Computed values

Q: What does DFT-r2SCAN give for the lanthanum beryllium aluminum sulfide La3BeAlS7 (P63)?
A: The distance between the nearest beryllium and sulfur atoms is 2.10 Å, the distance between the nearest aluminum and sulfur atoms is 2.41 Å and the distance between the nearest lanthanum and sulfur atoms is 2.79 Å.

Q: What does DFT-r2SCAN give for the yttrium silver oxide YAgO2 (P63/mmc)?
A: The distance between the nearest silver and oxygen atoms is 2.06 Å and the distance between the nearest yttrium and oxygen atoms is 2.28 Å.

Task: estimate the r2SCAN+rVV10 result for the thallium barium uranium sulfide Tl3Ba2US6 (C2/m).
Answer: distance between the nearest uranium and sulfur atoms 2.62 Å, distance between the nearest thallium and sulfur atoms 3.06 Å and distance between the nearest barium and sulfur atoms 3.11 Å

Q: What does DFT-r2SCAN give for the chromium rhodium boride Cr2RhB2 (Immm)?
A: The NN B–B separation is 1.67 Å, the distance between the nearest rhodium and boron atoms is 2.14 Å and the distance between the nearest chromium and boron atoms is 2.21 Å.

Q: What does DFT-r2SCAN give for La6Ni3Sn14 (Pmm2)?
A: The distance between the nearest nickel and tin atoms is 2.51 Å, the NN Sn–Sn separation is 2.89 Å and the distance between the nearest lanthanum and tin atoms is 3.26 Å.

Task: estimate the DFT-r2SCAN result for intermetallic LaNiAl4 (Pmma).
Answer: distance between the nearest nickel and aluminum atoms 2.30 Å and distance between the nearest lanthanum and nickel atoms 3.12 Å

Task: estimate the DFT-r2SCAN result for intermetallic TiMnRuIr (F-43m).
Answer: distance between the nearest manganese and ruthenium atoms 2.64 Å, distance between the nearest titanium and iridium atoms 2.64 Å and distance between the nearest titanium and ruthenium atoms 2.64 Å

Task: estimate the DFT-r2SCAN result for intermetallic Y3Co2In (P4/mmm).
Answer: distance between the nearest yttrium and cobalt atoms 2.92 Å and distance between the nearest yttrium and indium atoms 3.27 Å

Q: What does r2SCAN+rVV10 give for the calcium lanthanum telluride Ca3LaTe4 (I4/mmm)?
A: The distance between the nearest calcium and tellurium atoms is 3.14 Å and the distance between the nearest lanthanum and tellurium atoms is 3.19 Å.

Q: What does r2SCAN+rVV10 give for K2TiTe2S (C2/c)?
A: The distance between the nearest titanium and sulfur atoms is 2.19 Å, the distance between the nearest titanium and tellurium atoms is 2.70 Å and the distance between the nearest potassium and sulfur atoms is 3.11 Å.

Q: What does DFT-r2SCAN give for the zinc palladium fluoride ZnPdF5 (C2/c)?
A: The distance between the nearest zinc and fluorine atoms is 1.94 Å and the distance between the nearest palladium and fluorine atoms is 1.95 Å.

Task: estimate the DFT-r2SCAN result for Hf2BBi (R-3m).
Answer: distance between the nearest hafnium and boron atoms 2.37 Å and distance between the nearest hafnium and bismuth atoms 3.14 Å

Task: estimate the DFT-r2SCAN result for the hafnium gallium nitride Hf10Ga6N (P-31m).
Answer: distance between the nearest hafnium and nitrogen atoms 2.30 Å and distance between the nearest hafnium and gallium atoms 2.75 Å

Task: estimate the DFT-r2SCAN result for BaHfWN4 (P21/m).
Answer: distance between the nearest tungsten and nitrogen atoms 1.79 Å, distance between the nearest hafnium and nitrogen atoms 2.13 Å and distance between the nearest barium and nitrogen atoms 2.56 Å

Task: estimate the r2SCAN+rVV10 result for BaGeSe3 (P21/c).
Answer: distance between the nearest germanium and selenium atoms 2.32 Å and distance between the nearest barium and selenium atoms 3.23 Å

Q: What does DFT-r2SCAN give for intermetallic Cs4Au3Tl (Pmm2)?
A: The distance between the nearest gold and thallium atoms is 2.84 Å, the NN Au–Au separation is 2.94 Å and the distance between the nearest cesium and gold atoms is 3.61 Å.

Task: estimate the DFT-r2SCAN result for the lanthanum indium nitride La2InN (Cmcm).
Answer: distance between the nearest lanthanum and nitrogen atoms 2.55 Å and NN In–In separation 3.08 Å

Q: What does r2SCAN+U give for the gadolinium neptunium oxide Gd6NpO12 (R-3)?
A: The distance between the nearest neptunium and oxygen atoms is 2.08 Å and the distance between the nearest gadolinium and oxygen atoms is 2.25 Å.

Q: What does DFT-r2SCAN give for intermetallic TaRuRhZn (F-43m)?
A: The distance between the nearest ruthenium and zinc atoms is 2.66 Å, the distance between the nearest tantalum and rhodium atoms is 2.66 Å and the distance between the nearest tantalum and ruthenium atoms is 2.66 Å.

Q: What does DFT-r2SCAN give for NdAg2Ge2 (I4/mmm)?
A: The NN Ge–Ge separation is 2.43 Å, the distance between the nearest silver and germanium atoms is 2.64 Å and the distance between the nearest neodymium and germanium atoms is 3.26 Å.

Q: What does DFT-r2SCAN give for the magnesium zirconium palladium antimonide MgZrPd2Sb2 (I-42d)?
A: The distance between the nearest zirconium and palladium atoms is 2.72 Å, the distance between the nearest palladium and antimony atoms is 2.74 Å and the distance between the nearest magnesium and palladium atoms is 2.77 Å.

Task: estimate the DFT-r2SCAN result for intermetallic Ta4Ir5 (I4/mmm).
Answer: distance between the nearest tantalum and iridium atoms 2.67 Å

Task: estimate the DFT-r2SCAN result for the yttrium actinium bismuth oxide YAcBi2O6 (R3).
Answer: distance between the nearest bismuth and oxygen atoms 2.19 Å, distance between the nearest yttrium and oxygen atoms 2.26 Å and distance between the nearest actinium and oxygen atoms 2.44 Å

Q: What does DFT-r2SCAN give for intermetallic Ca3ZnGa2 (P4/mmm)?
A: The distance between the nearest calcium and gallium atoms is 3.16 Å and the distance between the nearest calcium and zinc atoms is 3.17 Å.

Task: estimate the DFT-r2SCAN result for CrSbSe (P21/c).
Answer: distance between the nearest chromium and selenium atoms 2.56 Å and distance between the nearest antimony and selenium atoms 2.68 Å

Task: estimate the DFT-r2SCAN result for Ra2MgWO6 (Fm-3m).
Answer: distance between the nearest tungsten and oxygen atoms 1.94 Å, distance between the nearest magnesium and oxygen atoms 2.18 Å and distance between the nearest radium and oxygen atoms 2.92 Å

Q: What does DFT-r2SCAN give for K2RuBr2F4 (C2/m)?
A: The distance between the nearest ruthenium and fluorine atoms is 1.93 Å, the distance between the nearest ruthenium and bromine atoms is 2.49 Å and the distance between the nearest potassium and fluorine atoms is 2.70 Å.

Q: What does r2SCAN+rVV10 give for the potassium plutonium sulfide KPu4S8 (C2/m)?
A: The distance between the nearest plutonium and sulfur atoms is 2.68 Å and the distance between the nearest potassium and sulfur atoms is 3.25 Å.

Q: What does DFT-r2SCAN give for intermetallic MnPd8Pt2 (C2/m)?
A: The distance between the nearest manganese and palladium atoms is 2.73 Å, the NN Pd–Pd separation is 2.73 Å and the NN Pt–Pt separation is 2.75 Å.

Q: What does DFT-r2SCAN give for the potassium silver chromium oxide K3AgCr2O8 (P-3m1)?
A: The distance between the nearest chromium and oxygen atoms is 1.62 Å, the distance between the nearest silver and oxygen atoms is 2.37 Å and the distance between the nearest potassium and oxygen atoms is 2.59 Å.

Task: estimate the DFT-r2SCAN result for the scandium manganese silicide ScMn2Si2 (I4/mmm).
Answer: NN Si–Si separation 2.35 Å, distance between the nearest manganese and silicon atoms 2.36 Å and distance between the nearest scandium and silicon atoms 2.91 Å

Q: What does DFT-r2SCAN give for PdAgGa3 (C2/m)?
A: The distance between the nearest palladium and gallium atoms is 2.60 Å and the distance between the nearest silver and gallium atoms is 2.71 Å.